Simulation summary

When the (106) surface of ZrNb2Pd9 intermetallic (I4/mmm) is calculated with r2SCAN, the E_vac − EF is 4.09 eV.

We ran r2SCAN on the (100) surface of Y3Mg2Os intermetallic (Cmmm) and found that its E_vac − EF is 3.28 eV.

We ran r2SCAN on the (100) surface of radium rhodium phosphide RaRhP (P2_13) and found that its E_vac − EF is 2.25 eV.

We ran r2SCAN on the (201) surface of La5Hg2 intermetallic (C2/c) and found that its E_vac − EF is 2.90 eV.

We ran r2SCAN on the (201) surface of Li4BaPd2 intermetallic (P4_2/mnm) and found that its E_vac − EF is 2.76 eV.

When the (311) surface of scandium aluminum nitride Sc6Al2N (Fm-3m) is calculated with r2SCAN, the E_vac − EF is 3.37 eV.

We ran r2SCAN on the (010) surface of BaPdCd2 (Cmcm) and found that its E_vac − EF is 2.21 eV.

We ran r2SCAN on the (11-22) surface of tantalum carbide Ta2C (P-31m) and found that its E_vac − EF is 3.86 eV.

We ran r²SCAN+rVV10 on the (01-15) surface of strontium lanthanum telluride SrLa3Te4 (R-3m) and found that its E_vac − EF is 2.36 eV.

We ran r²SCAN+rVV10 on the (01-15) surface of Sc3MgAu4 intermetallic (R-3m) and found that its E_vac − EF is 3.53 eV.

When the (411) surface of MoNi8 intermetallic (I4/mmm) (NM calculation) is calculated with PBEsol, the E_vac − EF is 4.95 eV.

We ran r2SCAN on the (01-1) surface of MnFe4Ga intermetallic (P-1) and found that its E_vac − EF is 4.20 eV.

When the (20-21) surface of CaAg2Al3 (P6/mmm) is calculated with r2SCAN, the E_vac − EF is 3.94 eV.

We ran PBEsol on the (10-10) surface of Cu2HfGa intermetallic (P6_3/mmc) and found that its E_vac − EF is 4.68 eV.

When the (130) surface of hafnium palladium carbide Hf3PdC (Cmcm) is calculated with r2SCAN, the E_vac − EF is 3.91 eV.

When the (111) surface of Pr3Sn5 intermetallic (Cmcm) is calculated with r2SCAN, the E_vac − EF is 3.96 eV.